Computed values

YAu5 (space group F-43m); LDA (remark: doubtful: it includes the strain energy of another functional's geometry); ΔH<sub>f</sub> -0.44 eV atom⁻¹
Ag8CuIn5 (space group P3m1); PET-OMat-S (machine-learned potential); ΔH<sub>f</sub> 0.06 eV atom⁻¹
Zn2SiO4-V (space group Imma); r²SCAN+rVV10 (remark: doubtful: it includes the strain energy of another functional's geometry); ΔH<sub>f</sub> -2.24 eV atom⁻¹; vs measured: Zn2SiO4 (R-3): formation enthalpy -1636.7 kJ/mol (298 K)
Ag4 Ca1 P2 (space group P4<sub>2</sub>/mnm, #136); optB88-vdW (remark: doubtful: it includes the strain energy of another functional's geometry); ΔH<sub>f</sub> -0.31 eV atom⁻¹
Ba3 La1 O4 (space group Pmn2<sub>1</sub>, #31); HSE06 (remark: doubtful: it includes the strain energy of another functional's geometry); ΔH<sub>f</sub> -2.66 eV atom⁻¹
PbCdSn2Te4 (space group Pmmm); HSE06 (remark: doubtful: it includes the strain energy of another functional's geometry); ΔH<sub>f</sub> -0.34 eV atom⁻¹
ScIrCoIn (space group F-43m); HSE06 (remark: doubtful: it includes the strain energy of another functional's geometry); ΔH<sub>f</sub> -0.48 eV atom⁻¹
Ir3 Pt4 Rh1 Sc4 Zn4 (space group P-43m, #215); OFR2 (remark: doubtful: it includes the strain energy of another functional's geometry); ΔH<sub>f</sub> -0.80 eV atom⁻¹